First-principles data

Zr2S3 (R-3), (11-20) surface, 6.1 Å film | r2SCAN meta-GGA | work function 4.36 eV
TlHgInBr5Cl (P1) | DFT-LDA (remark: doubtful: it relaxed to a cell whose proportions differ from the given one's by over 8%) | E_f -1.10 eV atom⁻¹
LiNi2IO6 (R3), neutral Va_I center, 40-atom cell | PBEsol+SOC (remark: doubtful: the run may have ended in a false, metastable or unconverged electronic or spin state) | net μ_spin per cell 2.986 μB
Ti4PdS8 (C2/m) | r2SCAN meta-GGA | density of states within about 0.4 eV of the Fermi energy 0.335 states/eV per atom
Ta3Nb5N6 (Amm2) | PET-OMat-S (machine-learned potential) | Voigt–Reuss–Hill shear modulus 118.2 GPa | E_Hill 310.2 GPa | frequency of the highest optical mode at Γ in the computed cell 582.3 1/cm | mixing energy relative to Nb4N3 and Ta4N3 in the I4/mmm structure -18.59 meV per atom | Poisson's ratio (Hill) 0.312 | longitudinal wave speed cL in a polycrystal 6.375 km s⁻¹
TiCuAl6 (Cmmm), neutral Va_Ti center, 32-atom cell | BEEF-vdW | density of states within about 0.4 eV of the Fermi energy 0.407 states/eV per atom
TaCo2B4 (100) surface (Immm), 7.6 Å film | GGA-PBEsol | work function 5.24 eV
Ta2CuAl5 (P4/mmm), Zn substituting for Cu, 1 in 4 | MACE-MPA-0 (machine-learned potential) | energy of substitution -0.47 eV